Calculated properties

| formula | symmetry | system | functional | remark | result |
|---|---|---|---|---|---|
| Al4NSb3 | I-42m | +3% uniaxial strain along [110] | MACE-MPA-0 (machine-learned potential) | without LO-TO splitting | maximum zone-center phonon frequency (no LO-TO splitting) 491 cm-1 |
| Cu₅Au | C2/m | on the lattice of Cu5In | PET-MAD-S 1.6 (machine-learned potential) | without LO-TO splitting | maximum zone-center phonon frequency (no LO-TO splitting) 211 cm-1 |
| AgGaSi5 | P4/mmm | - | N12 | - | theoretical band gap 0.00 eV |
| ScIn2AlN4 | Amm2 | - | r²SCAN+rVV10 | - | average electron effective mass 0.21 m₀ |
| CaAuSb | P6₃mc | - | LDA | doubtful: it includes the strain energy of another functional's geometry | ΔH_f -0.89 eV atom⁻¹ |
| SiC | Cmmm | +1.6% biaxial strain in the (001) plane, other dimensions held | PBEsol+D3(BJ) | - | E_strain 6.596 meV atom⁻¹; average in-plane normal stress (+ tensile, − compressive) 4.547 GPa |
| anti-Ruddlesden-Popper Ca₄P₂O | - | - | WC | - | theoretical band gap 1.20 eV |
| Ga4CN2O | I-42m | - | r²SCAN+D4 | - | lowest zone-center optical phonon frequency (negative if imaginary) 171.6 cm-1; one-third of the trace of the high-frequency dielectric tensor 5.742; direction-averaged n(0) 2.396; signed birefringence (n_ε − n_ω) -0.002 |